DFT results

According to PBEsol on HSE06 geometries, N on Ge's site next to a vacancy of Ge in diamond-cubic Ge (space group Fd-3m) (at the measured lattice, charge -2, spin 1/2, about Cs symmetry, nucleus: Ge with 3 Ge at 2.48 to 2.53 Å, with the most spin, mean of 2 alike) (remark: probably depends on the cell's size; sensitive to the k-mesh; the isotropic part lacks core polarization) has an isotropic ⁷³Ge hyperfine constant of -130 MHz and a ⁷³Ge anisotropic hf coupling A_aniso (A∥ = A_iso + 2A_aniso) of -4.35 MHz.
At the hybrid DFT (HSE06) level, Al on the Ge site in alpha-quartz GeO2 (charge +1, spin 1, about C2 symmetry, nucleus: Ge with 4 O at 1.73 to 1.76 Å, 4.02 Å from the atom with the most spin, mean of 2 alike) (remark: the isotropic part lacks core polarization) shows an isotropic ⁷³Ge hyperfine constant of 0.70 MHz and a ⁷³Ge anisotropic hf coupling A_aniso (A∥ = A_iso + 2A_aniso) of -0.04 MHz.
At the PBEsol on HSE06 geometries level, Au on the Si site in zinc-blende SiGe (space group F-43m, cubic) (an ordered alloy, charge +1, spin 1, about C1 symmetry, nucleus: Ge with 3 Si at 2.38 to 2.42 Å and 1 Au at 2.50 Å, 2.5 Å from the atom with the most spin) (remark: the ground state is unsure; the isotropic part lacks core polarization) shows an isotropic ⁷³Ge hyperfine constant of -8.22 MHz and a ⁷³Ge anisotropic hf coupling A_aniso (A∥ = A_iso + 2A_aniso) of -3.40 MHz.